Simulation summary

compound & space group & case & functional & remark & magnetic moment [Bohr magnetons per atom] \\
\hline
orthorhombic AuPtIrMn & Pmmm & - & PBEsol+SOC & - & 0.00 \\
orthorhombic Pt$_{6}$FeMn$_{2}$Mg$_{3}$ & Cmmm & - & DFT-r2SCAN & not the ground state & 1.07 \\
rhombohedral SnMn$_{3}$Nb$_{2}$ & R$\bar{3}$m & lattice parameters set to Nb$_{2}$Mn$_{3}$Ge values & BLYP & - & 0.52 \\
SrCo2O3 & Cmmm & - & HSE12s & doubtful: the cell isn't fully relaxed & 1.00 \\
monoclinic Ni$_{2}$CuCo & P2/m & - & DFT-HSE06 & doubtful: the cell isn't fully relaxed & 0.91 \\
cubic Fe$_{4}$TiSc & F$\bar{4}$3m & - & MS1 & doubtful & 1.06 \\
Ti2CoSi & F-43m & - & HSEsol & doubtful & 0.75 \\
tetragonal GaInMn$_{2}$ & P4/mmm & - & DFT-PBEsol & - & 1.24 \\
hexagonal WTiS$_{2}$Te$_{2}$ & P$\bar{6}$m2 & +1% axial strain in the [11$\bar{2}$0] direction & DFT-r2SCAN & doubtful: the cells may be in different spin or electronic states, so their differences needn't come from the stated change & 0.02 \\
MgVCl6 & R-3 & on the lattice of MgCrCl6 & r2SCAN+SOC & - & 0.12 \\
LaCoNiP2 & I-4m2 & +1% biaxial strain in the (001) plane & DFT-PBEsol & - & 0.20 \\
Sr2Au2CoO2S2 & I4/mmm & - & DFT-PBEsol & - & 0.25 \\